Task: estimate the r2SCAN+rVV10//rev-vdW-DF2 result for the reaction TiI2* + H* → TiI* + HI* on N/Ti-terminated TiN(100) (remark: the same calculation in rev-vdW-DF2 missed its lab check; the saddle is mainly another motion than the bond's breaking).
Answer: activation barrier from the separately adsorbed reactants 2.75 eV

Task: estimate the r2SCAN+rVV10//rev-vdW-DF2 result for the Langmuir–Hinshelwood step cyclo[C(CH2CH3)(O)CHCHCHCH](a) + O(a) → cyclo[C(CH2CH3)(O)CHCCHCH](a) + OH(a) over Rh(211) (remark: the same calculation in rev-vdW-DF2 missed its lab check; a lower minimum lies just before the saddle; the slab's lower magnetic state isn't used).
Answer: activation barrier from the separately adsorbed reactants 0.87 eV

Task: estimate the optB88-vdW//rev-vdW-DF2 result for the CH2C* + O* → CHC* + OH* step on the (0001) surface of Ru (remark: the same calculation in rev-vdW-DF2 missed its lab check).
Answer: activation barrier from the separately adsorbed reactants 1.89 eV

Task: estimate the RPBE//rev-vdW-DF2 result for the reaction MoCp(CO)2(NO)* + O* → Mo(cyclo[CCHCHCHCH])(CO)2(NO)* + OH* on Mo(111) (remark: further bonds break past the saddle).
Answer: activation barrier from the separately adsorbed reactants 1.00 eV

Q: What does RPBE//rev-vdW-DF2 give for the CHC(CF3)O* + O* → CC(CF3)O* + OH* step on the (111) surface of Ir?
A: The activation barrier from the separately adsorbed reactants is 1.75 eV.

Q: What does optB88-vdW//rev-vdW-DF2 give for chlorine abstraction from CpTiCl3* by Al(CH3)2Cl* to yield CpTiCl2* and Al(CH3)2Cl2* on the Al-terminated (110) surface of γ-TiAl (remark: the same calculation in rev-vdW-DF2 missed its lab check; the program warned about an electronic state; a lower minimum lies just before the saddle; only an estimate, as no saddle converged; further bonds break past the saddle)?
A: The activation barrier from the separately adsorbed reactants is 0.16 eV.

Task: estimate the optB88-vdW//rev-vdW-DF2 result for the surface reaction TaCl2* + H* → TaCl* + HCl* on the Al-terminated Al3Ta(110) surface (remark: the same calculation in rev-vdW-DF2 missed its lab check; only an estimate, as no saddle converged).
Answer: activation barrier from the separately adsorbed reactants 2.00 eV

Q: What does optB88-vdW//rev-vdW-DF2 give for the reaction of an adsorbed hydrogen atom with TiBr4* to produce surface-bound TiBr3 and HBr species on the Si-terminated C49-TiSi2(021) facet (unit cell with a < c < b) (remark: the same calculation in rev-vdW-DF2 missed its lab check; probably too high; only an estimate, as no saddle converged)?
A: The activation barrier from the separately adsorbed reactants is 0.77 eV.

Task: estimate the r2SCAN+rVV10//rev-vdW-DF2 result for the reaction CHCCHO* + O* → CHCCO* + OH* on Cu(111) (remark: the same calculation in rev-vdW-DF2 missed its lab check).
Answer: activation barrier from the separately adsorbed reactants 1.19 eV

Q: What does RPBE//rev-vdW-DF2 give for *AlH(CH3)2 + *TiF4 → *AlH(CH3)2F + *TiF3 on Al-terminated Al3Ti(110)?
A: The activation barrier from the separately adsorbed reactants is 0.85 eV.

Q: What does RPBE//rev-vdW-DF2 give for the reaction Ni(dmap)* + H* → Ni* + Hdmap* on Si-terminated NiSi2(111) (Hdmap: 1-dimethylamino-2-propanol, dmap: 1-dimethylamino-2-propoxide) (remark: the saddle is only one stage's, and another may be higher; DFT didn't follow the whole path)?
A: The activation barrier from the separately adsorbed reactants is 1.56 eV.

Task: estimate the r2SCAN+rVV10//rev-vdW-DF2 result for *NbF5 + *SiCl3 → *NbF4 + *SiCl3F on Si-terminated NbSi2(10-12) (remark: the same calculation in rev-vdW-DF2 missed its lab check; further bonds break past the saddle).
Answer: activation barrier from the separately adsorbed reactants 0.61 eV

Task: estimate the r2SCAN+rVV10//rev-vdW-DF2 result for the reaction Ta(CH3O)2* + H* → Ta(CH3O)* + CH3OH* on Si-terminated TaSi2(10-12) (remark: the same calculation in rev-vdW-DF2 missed its lab check; a lower path, on which other bonds change too, may exist).
Answer: activation barrier from the separately adsorbed reactants 1.86 eV